Q: What does HISS give for a (110) slab of tetragonal RuNbO₄ (space group I4₁md) (7.2 Å thin film) (remark: doubtful)?
A: The electron affinity is 5.79 eV.

Task: estimate the r2SCAN+D4 result for a (112̄0) slab of rhombohedral CdAlSbSe (space group R3m) (15.2 Å thin film).
Answer: electron affinity 3.93 eV

Task: estimate the rev-vdW-DF2 result for a (100) slab of Rh₂O₃(II) (3.6 Å thin film).
Answer: electron affinity 4.60 eV

Task: estimate the WC result for a (001) slab of orthorhombic Pb₂O₃ (space group Pnma) (8.8 Å thin film).
Answer: electron affinity 4.11 eV

Task: estimate the r2SCAN result for a (110) slab of tetragonal Mg₂CdN₂ (space group I4/mmm) (6.6 Å thin film).
Answer: electron affinity 3.53 eV

Task: estimate the HSE06 result for a (112̄0) slab of rhombohedral ordered Hg₀.₇₅Zn₀.₂₅Te (space group R3m) (11.3 Å thin film).
Answer: electron affinity 4.12 eV

Q: What does HSEsol give for a (112̄0) slab of rhombohedral ZnCN₂ (space group R3̄m) (9.7 Å thin film)?
A: The electron affinity is 3.17 eV.

Q: What does PBEsol give for the (010) surface of AuTe2Cl (space group Cm) (4.0 Å film)?
A: The electron affinity is 5.39 eV.

Q: What does SCAN+rVV10 give for a 2D slab of monoclinic ordered Hf₀.₅Zr₀.₅SSe (space group C2/m) (3-layer)?
A: The electron affinity is 5.23 eV.

Q: What does MS1 give for a (010) slab of monoclinic In₅NP₃As (space group Cm) (6.1 Å thin film)?
A: The electron affinity is 4.18 eV.

Q: What does rVV10 give for a 2D slab of orthorhombic Pb₃CdSSe₃ (space group Imm2) (2-layer) (remark: doubtful)?
A: The electron affinity is 4.02 eV.

Task: estimate the optB88-vdW result for a (010) slab of orthorhombic GeS₂ (space group Fdd2) (20.7 Å thin film).
Answer: electron affinity 4.79 eV

Task: estimate the sX-LDA result for a (001) slab of orthorhombic Al₂GeO₅ (space group Cmcm) (14.2 Å thin film).
Answer: electron affinity 4.45 eV

Q: What does HSE06+D3 give for a 2D slab of orthorhombic TiCl₂ (space group Fmm2) (4-layer)?
A: The electron affinity is 3.11 eV.

Task: estimate the BEEF-vdW result for a (110) slab of orthorhombic ordered Sn₀.₅Si₁.₅GeC (space group Fmm2) (12.3 Å thin film).
Answer: electron affinity 4.59 eV

Task: estimate the r2SCAN+SOC result for Sb at the Bi position (site 1 of 2) in a sheet of ordered Sn₀.₅Ge₀.₅Bi₂Te₄ (Sb doping level: 12.5%).
Answer: electron affinity 4.82 eV

Task: estimate the HSE06+D3(BJ) result for a sheet of PVS4 (space group C2/m) (2 layers) (remark: doubtful).
Answer: electron affinity 5.37 eV

Task: estimate the HSE06 result for a 2D slab of hexagonal GeI₂ (space group P6₃mc) (layer number N = 1).
Answer: electron affinity 3.49 eV

Q: What does r2SCAN+rVV10 give for the (100) surface of V2MoO6 (space group P42/mnm) (4.7 Å film)?
A: The electron affinity is 5.42 eV.

Task: estimate the mBEEF result for a (100) slab of tetragonal LaRhNP (space group P4/nmm) (3.9 Å thin film).
Answer: electron affinity 2.91 eV

Q: What does BEEF-vdW give for a (110) slab of monoclinic Ag₃Zn₂F₈ (space group C2/m) (11.1 Å thin film)?
A: The electron affinity is 7.37 eV.

Task: estimate the r2SCAN result for a sheet of PdN2O6.
Answer: electron affinity 5.36 eV

Task: estimate the PBEsol result for a (010)-oriented film of CsRbTlBi (roughly 9 angstroms thick, using the ordered phase's crystallographic axes, outermost rubidium atoms replaced by sodium).
Answer: electron affinity 2.05 eV

Task: estimate the r2SCAN+SOC result for the (11-20) surface of Cd2HgSSe2 (space group P3m1) (10.6 Å film).
Answer: electron affinity 4.53 eV